DFT results

Fe-doped polar orthorhombic HfO2 (Pca2₁) with Fe on 6.25% of cation sites and charge-compensating vacancies on 1.56% of O sites, zero pressure, single Hf30Fe2O63 SQS realization, uniform (no nucleation or domain walls) switching through the tetragonal phase / DFT-PBEsol (remark: not checked against measurements; the tetragonal structure is distorted) / ΔEsw (switching barrier) 56.4 meV per formula unit / energy difference between the reversed and initial states at fixed dopant positions 5.6 meV per formula unit / ferroelectric polarization Ps along c, half of the total reversal 2P_s 50.4 μC/cm2
Ti3AlC–monoclinic HfO2–Ti3AlC junction with all three layers (001)-oriented, Hf atom (bonded to 5 O at 1.98 to 2.25 Å; 2.7 Å into the monoclinic HfO2(001) from the electrode's outer plane) in a stack / DFT (r2SCAN) (remark: one small model of the interface; the stack's own moments are left out) / ground-state Bader charge of Hf 2.35 e / increase in electron population on the core-hole atom from states within about 1 eV of the Fermi energy 0.72
gaseous MnCl2 / ωB97M-V//PBE0-D3(BJ) / electronic ground-state spin multiplicity 6
3C-SiC (F-43m), interstitial Na, charge +1, no free-carrier scattering, 1e20 defects/cm³ / r2SCAN + T-matrix and Boltzmann transport (remark: this method missed its lab check on dopants that give free carriers; the defect's scattering is probably a little low; may not be converged in the phonon mesh) / lattice thermal conductivity κL at 200 K 438 W/m·K / lattice thermal conductivity κL at 400 K 207 W/m·K / lattice thermal conductivity κL at 600 K 142 W/m·K
ferroelectric LiNbO3, substitutional phosphorus on the niobium site / DD-RSH-CAM (remark: this charge state isn't settled) / nearest-neighbour P–O distance, charge state +4 1.50 Å / Δr(P) from the lattice site, q = +4 0.70 Å / nearest-neighbour P–O distance, charge state +2 1.50 Å / Δr(P) from the lattice site, q = +2 0.72 Å / nearest-neighbour P–O distance, charge state 0 1.50 Å / Δr(P) from the lattice site, q = 0 0.58 Å
SiH(NMe2)3 adsorbed on bare Ge(100), with buckled dimers (p(2×2)), adsorbed as the whole molecule, 0.78 per square nanometre / rev-vdW-DF2//r2SCAN+rVV10 (remark: the same calculation in r2SCAN+rVV10 missed its lab check) / binding energy to the surface (negative if bound) -1.24 eV
ZnO, substitutional lithium on the zinc site, charge state -1, free-carrier scattering neglected, defect concentration 1 × 10²⁰ cm⁻³ / HSE06 (partly with r2SCAN force constants) + T-matrix and Boltzmann transport (remark: the same calculation in r2SCAN missed its lab check on dopants that give free carriers; the defect's scattering is probably a little low) / 300 K lattice thermal conductivity k⊥c 43.8 W/m·K / κL ∥ c at 300 K 45.1 W/m·K
ZrNiSb (Pnma), r²SCAN meta-GGA geometry, axes labelled c, a, b from longest to shortest / r2SCAN with spin–orbit coupling / ballistic-limit conductance per cross-sectional area, current crossing the (001) plane 0.277 ×10¹⁵ S/m² / ballistic-limit conductance per cross-sectional area, current crossing the (100) plane 0.421 ×10¹⁵ S/m² / ballistic-limit conductance per cross-sectional area, current crossing the (010) plane 0.329 ×10¹⁵ S/m² / ballistic-limit conductance per cross-sectional area, current crossing the (110) plane 0.343 ×10¹⁵ S/m² / ballistic-limit conductance per cross-sectional area, current crossing the (101) plane 0.379 ×10¹⁵ S/m² / ballistic-limit conductance per cross-sectional area, current crossing the (011) plane 0.320 ×10¹⁵ S/m²
subsurface interstitial N under the Si-terminated hexagonal MoSi2(10-11) surface, 1.4 nitrogen atoms per nm², in the most stable of the sites lying 2.15 to 4.3 Å under the surface / rev-vdW-DF2 / h_N above the clean-surface top atomic plane -3.51 Å / distance from the nitrogen atom to its nearest silicon neighbor 1.74 Å / distance from the nitrogen atom to its nearest molybdenum neighbor 2.02 Å / AIM atomic charge q_N -1.93 e
TiN(111) with NH adsorbed at 100% of the lattice positions that the next N atoms would occupy, C atom (in C6H18HfN3; bonded to 3 H and N; one of 6 alike) of the adsorbed product of the step N-H* + Hf(NMe2)4 → N-Hf(NMe2)3* + HNMe2, areal coverage of 1.08 per square nanometer / RPBE ΔSCF on r2SCAN+rVV10 geometries (remark: its lab check passed, but had no case like this; an idealized termination; the product may have lower forms; the hole is probably overscreened in this small cell) / binding energy of the C 1s photoemission line (zero at the Fermi level, calibrated using one measured line) 285.79 eV
Si0.5Ge0.5(100)-(2×1), with one H on each dimer atom, etch step H2O2(g) → H2O (near the surface, with no covalent bond to it) + O (on its neighbour Si and a further Si), with the surface's Si-Si parted (the first reaction of H2O2 near the Ge-Si back bond of (*Si)2(*SiH)GeH), at a site where one Si atom starts bonded to Si at 2.35, Ge at 2.38, Ge at 2.40, Ge at 2.41 Å, 1.22 nm² cell / HSE06-D3(BJ)//r2SCAN+rVV10 with a ωB97M-V cluster correction (remark: not checked against measurements; one random arrangement of the alloy) / adsorption energy before reaction (negative if bound) -0.26 eV / reaction energy referenced to the separated reactants -5.20 eV
gaseous MoO, name: molybdenum monoxide / r2SCAN-D4//ωB97X-D3(BJ) (remark: not checked against measurements; a ground state's spin is unsure) / EA (adiabatic) 0.88 eV / vertical detachment energy of the anion 0.87 eV